With r2SCAN+rVV10, we obtain for Hg4TaCl6 (space group C2/m) an average volume per atom of 24.7 Å^3/atom.